{"compound": "H_i defect in amorphous In-Zn oxide, cation ratio In:Zn = 1:2", "system": "site-averaged value", "method": "HSE06", "remark": "a learned potential made the glass; not checked against measurements; the RPA puts such levels lower in energy; some of its traps are shallow in r2SCAN, and may ionise in a larger cell", "trap depth E_c − E_t (+1/−1) [eV]": -0.95, "(+1/-1) charge transition level below the conduction band minimum, after any downhill hop in each charge state [eV]": -0.95, "conduction band minimum minus the (+1/-1) transition level (hydride centers only at charge -1) [eV]": -1.13}
{"compound": "atom of ruthenium bound to the aluminum-terminated (100) face of RuAl already covered with 14.0 oxygen atoms per square nanometer", "system": "periodic surface cell of 1.07 square nanometres", "method": "optB88-vdW//rev-vdW-DF2", "remark": "the same calculation in rev-vdW-DF2 missed its lab check on clean surfaces; the surface itself rearranges; an adsorbed atom has sunk below the surface; an adsorbed state may be short-lived; the layer has a lower arrangement that the search missed; may include a further rebuilding of the surface", "formation energy with respect to Ru(s) [eV]": 0.85, "change in adsorption energy relative to the clean surface (positive = weaker binding) [eV]": -0.52}
{"compound": "surface step MoH* + H* → Mo* + H2* over Si-terminated MoSi2(112) (tetragonal phase)", "method": "RPBE//rev-vdW-DF2", "remark": "probably too high; only an estimate, as no saddle converged", "E_TS − E_IS, with the reactants adsorbed separately as the initial state [eV]": 0.85}
{"compound": "a-In–Ga–Zn–O with cation ratio In:Ga:Zn = 3:1:2", "system": "Ga atom (bonded to 4 O; 3.59 Å from the defect) at interstitial H (charge +1; as a hydroxyl; nearest metals In at 2.6 Å, In at 2.7 Å, Ga at 2.9 Å, In at 3.0 Å and Ga at 3.1 Å)", "method": "r²SCAN", "remark": "not checked against measurements; a learned potential made the glass; without the cell's charged background, about 0.2 eV higher per unit of positive charge; with the core hole its sign may differ", "initial-state ΔBE(Ga 1s) vs. the Ga mean in the defect-free film [eV]": 0.40, "initial-state chemical shift of the Ga 1s XPS binding energy from the same atom's defect-free value [eV]": 0.09}
{"compound": "InGaZnO4", "space_group": "P2/m", "system": "Mg on Zn's site next to interstitial F, Ga and Zn ordered in rows, charge 0, spin 1/2, about C1 symmetry, nucleus: O with 1 Ga at 1.81 Å, 1 Zn at 2.08 Å and 1 Mg at 2.18 Å, with the most spin", "method": "HSE06", "remark": "a lower, rearranged state exists", "smallest-magnitude principal value of the ¹⁷O hyperfine tensor [MHz]": 56.2, "¹⁷O principal hyperfine coupling constant (middle by magnitude) [MHz]": 56.6, "¹⁷O A-tensor eigenvalue of largest magnitude [MHz]": -247, "core-polarisation term of the isotropic ¹⁷O HFCC [MHz]": 87.2}
{"compound": "water-solvated [WOCl2(OH)(H2O)2] complex", "system": "S = 1/2 state in an octahedral environment", "method": "B3LYP-D4/C-PCM with 12 explicit outer waters", "average tungsten–chlorine bond length [Å]": 2.426, "mean W–O(oxido) bond length [Å]": 1.716, "mean W–OH bond distance [Å]": 1.951, "mean W–O(H2O) bond length [Å]": 2.197, "number of hydrogen bonds accepted from the solute by outer-shell water molecules": 5, "number of H-bonds accepted from outer-shell waters": 2}
{"compound": "gas-phase dissociative ionization e⁻ + Mo(cod)(CO)2 → Mo(CO)2⁺ + cod + 2 e⁻", "system": "cod: 1,5-cyclooctadiene", "method": "B2GP-PLYP-D3(BJ)//ωB97X-D3(BJ)", "remark": "not checked against measurements", "thermochemical threshold E_th(0 K) [eV]": 10.43}
{"compound": "clean Ru(0001)", "system": "reaction HfCp(NMe2)3 → Hf(C5H5)(NMe2)2* + NMe2* (HfCp(NMe2)3 = (cyclopentadienyl)tris(dimethylamido)hafnium) at a full inhibitor layer of 1-hexyne (bound by BuCCH → C6H9* + ½ H2; 6.3 per nm²), 1.57 nm² periodic slab, gas held at 10 Pa", "method": "transition-state theory on optB88-vdW//r2SCAN+rVV10", "remark": "not checked against measurements; a surface atom is drawn up, over an unknown barrier; from a constrained structure, not a true saddle; the final products' energy is unknown; with estimated vibrations", "log10 of the net turnover frequency in s⁻¹ at 150 °C, neglecting competing reactions": -108.1, "log10 of the net turnover frequency in s⁻¹ at 250 °C, neglecting competing reactions": -88.8, "log10 of the net turnover frequency in s⁻¹ at 350 °C, neglecting competing reactions": -75.6}
{"compound": "reaction Ti(CH3)2Cp2(g) + 3 Al(CH3)3(g) → Al3Ti(s) + 21/5 CpH(g) + 89/10 H2(g)", "method": "rev-vdW-DF2", "remark": "this method missed its lab check, putting depositions too far uphill", "reaction energy (electronic) [eV]": 6.11, "free energy of reaction, ΔG_r, at 200 °C and a partial pressure of 1 bar for each gas [eV]": 0.42, "free energy of reaction, ΔG_r, at 300 °C and a partial pressure of 1 bar for each gas [eV]": -0.47, "free energy of reaction, ΔG_r, at 400 °C and a partial pressure of 1 bar for each gas [eV]": -1.36}
{"compound": "reaction Rh(cod)* → Rh(cyclo[CCH2CH2CHCHCH2CH2CH])* + H* on Rh(211)", "system": "cod: 1,5-cyclooctadiene", "method": "harmonic transition-state theory on rev-vdW-DF2", "remark": "this method missed its lab check on barriers", "log10(k_1/s⁻¹), forward step, T = 200 °C": 11.5, "log10(k_1/s⁻¹), forward step, T = 300 °C": 11.7, "log10(k_1/s⁻¹), forward step, T = 400 °C": 11.9, "log10 k_b (s⁻¹ per site, unit coverages) at 300 °C": 9.1}
{"compound": "amorphous In-Ga-Zn oxide (In:Ga:Zn = 1:1:2)", "system": "Zn atom (bonded to 4 O; 3.78 Å from the defect) at an O vacancy holding two H (charge +2; as one H on metal and a hydroxyl; the missing O was bonded to 1 In and 3 Zn; nearest metals Zn at 2.0 Å, Zn at 2.0 Å, In at 2.1 Å, Zn at 2.4 Å and Zn at 3.6 Å)", "method": "HSE06 on r2SCAN geometries", "remark": "such values missed their lab check; a learned potential made the glass", "⁶⁷Zn C_Q [MHz]": -12.8}
{"compound": "thermal ALD of Mo on Mo(110) from MoHCp(CO)3, then CH3CH2OH", "system": "doses: 10 Pa for 2 s then 100 Pa for 10 s, with 5 s purges", "method": "a mean-field microkinetic model on rev-vdW-DF2 (worse than guessing on published processes)", "remark": "this model missed its lab check; the model has no sink for the precursor's carbon, so any that stays limits growth; no growth of Mo, with solid C favoured; that may be false, as this functional puts deposition too far uphill; not yet steady", "net areal density of Mo atoms added per cycle at 200 °C [atoms/nm²]": 0.00}